Computed values

Compound & System & Method & Remark & Infrared intensity (per cell, field normal to the surface) [km/mol] \\
\hline
bare GaN(10-10) & band of the antisymmetric C-H stretch of CH3 bonded to N (the 2nd highest in wavenumber of 3 such; 12 modes per cell) at the reacting site after the step Hf(NMe2)4 → Hf(NMe2)3* + NMe2*, 1.0 nm² cell & r²SCAN+rVV10 & not checked against measurements; the product may have lower forms & 79 \\
SiO$_{2}$(101) (α-cristobalite, 4.9 single silanols/nm²) & band of the Si-O stretch of OH bonded to Si (mixed with the bend of OH bonded to Si; motion of the slab's own bonds; the lower in wavenumber of 2 such; one mode per cell) at the reacting site before the step Zr-O-H* + HfCl4 → Zr-O-HfCl3* + HCl (earlier: ZrCl4 binds at O-H and loses Cl as HCl, then H2O replaces the grafted group's Cl with OH, releasing HCl (three times)), cell covering 1.6 square nanometres & r²SCAN+rVV10 & not checked against measurements & 0.6 \\
clean Si(001)-2×1 & band of the Si-H stretch of SiH bonded to Ge and two Si (one mode per cell) at the reacting site after the step SiHCl3(g) → SiCl3* + H* (at the two atoms of one dimer (bare Si and bare Ge)), 2.4 nm² cell & DFT (PBEsol) & not checked against measurements; the product may have lower forms & 6.2 \\
(0001) surface of β-Si$_{3}$N$_{4}$ bearing 6.0 NH$_{2}$ and 6.0 NH per square nanometer & band of the Mo-N stretch of N bonded to Mo and Si (mixed with the Si-N stretch of N bonded to Mo and Si; twist of NH2 bonded to two Si; one mode per cell) at the reacting site after the step N-MoF5* + NH3 → N-MoF4(NH2)* + HF (earlier: MoF6 binds at N-H and loses F as HF; one surface proton had also moved), cell covering 1.5 square nanometres & rev-vdW-DF2 & not checked against measurements; the product may have lower forms & 180 \\
hydroxylated α-Al2O3(0001), with 15.3 bridging OH per nm² & band of the bend of OH bonded to two Al (the highest in wavenumber of 3 such; one mode per cell) at the reacting site after the step O-H* + SiPh(OMe)3 → O-SiPh(OMe)2* + MeOH, 1.4 nm² cell & r²SCAN+rVV10 & not checked against measurements; the product may have lower forms & 0.0 \\
Ir(111) (clean) & band of the rock of CH3 bonded to N (the 4th highest in wavenumber of 4 such; 5 modes per cell) at the reacting site after the step Hf(NMe2)4 → Hf(NMe2)3* + NMe2*, cell covering 1.0 square nanometres & DFT (PBEsol) & not checked against measurements; the product may have lower forms & 1.6 \\
Mo(110) (clean) & band of the C-O stretch of O bonded to C and two Mo (the highest in wavenumber of 3 such; one mode per cell) at the reacting site after the step Ru(dmbd)(CO)3 → Ru(dmbd)(CO)2* + CO* (dmbd = 2,3-dimethylbutadiene), cell covering 1.1 square nanometres & DFT (PBEsol) & not checked against measurements; the product may have lower forms & 10 \\
clean (001) surface of Si$_{0.5}$Ge$_{0.5}$, 2×1-reconstructed & band of the Si-Si stretch of SiH3 bonded to Si (mixed with the motion of the slab's own bonds; one mode per cell) at the reacting site after the step SiH4(g) → SiH3* + H* (at the two atoms of one dimer (bare Si and bare Si)), cell covering 2.5 square nanometres & rev-vdW-DF2 & not checked against measurements; the product may have lower forms & 0.3 \\
hydroxylated monoclinic HfO2(-111), with 2.3 terminal OH and 2.3 bridging OH per nm² & band of the symmetric Mo-O stretch of O bonded to Hf and Mo (one mode per cell) at the reacting site after the step O-H* + MoO2Cl2 → O-MoO2Cl* + HCl, 1.3 nm² cell & r²SCAN+rVV10 & not checked against measurements; the product may have lower forms & 63 \\
Rh(111) (clean) & band of the symmetric Rh-Si stretch of SiH bonded to three Rh (one mode per cell) at the reacting site after the step SiH2Cl* → SiH2* + Cl* (earlier: SiH2Cl2 dissociates at its bond to Cl), cell covering 1.0 square nanometres & r²SCAN+rVV10 & not checked against measurements; the product may have lower forms & 2.4 \\
H-terminated Ge(110) (apart from the reaction site) & band of the bend of GeH bonded to three Ge (2 modes per cell) beside the reacting site before the step AsH3(g) → AsH2* + H* (at two bonded surface atoms (bare Ge and bare Ge)), cell covering 1.4 square nanometres & DFT (PBEsol) & not checked against measurements & 1.2 \\
a-InGaZnO$_{4}$ with 6.9 surface OH sites per nm² & band of the bend of OH bonded to Ga (one mode per cell) at the reacting site after the step O-SiH3* + H2O → O-SiH2(OH)* + H2 (earlier: SiH3(NiPr2) binds at O-H and loses NiPr2 as HNiPr2), cell covering 1.2 square nanometres & rev-vdW-DF2 & not checked against measurements; one small patch, and a learned potential made the glass; the product may have lower forms & 8.7 \\